First-principles data

Q: What does HSE06 give for a pair made of oxygen-site nitrogen and hafnium-site titanium in ferroelectric orthorhombic hafnium(IV) oxide (charge 0, spin 1/2, on the O site with 3 Hf at a mean 2.10 Å, about C1 symmetry, nucleus: Hf with 6 O at 2.03 to 2.24 Å and 1 N at 2.26 Å, 2.26 Å from the atom with the most spin) (remark: hardly checked against measurements for such a metal; this charge is never the stable one; the electron may be partly the host's own; the isotropic part lacks core polarization)?
A: The principal ¹⁷⁷Hf hyperfine value (smallest in size) is -15.8 MHz, the principal ¹⁷⁷Hf hyperfine value (middle in size) is -16.3 MHz and the principal ¹⁷⁷Hf hyperfine value (largest in size) is -17.1 MHz.